Simulation summary

Crystal	Functional	Remark	0 K thermochemical limit for the reaction [eV]
gas-phase ion-pair formation e⁻ + Se(OH)(OEt) → Se(OEt)⁺ + OH⁻ + e⁻	r²SCAN-D4//ωB97X-D3(BJ)	not checked against measurements	9.60
dissociative electron attachment to gas-phase SbO₂Br yielding O⁻ and SbOBr	ωB97M-V//ωB97X-D3(BJ)	not checked against measurements	0.63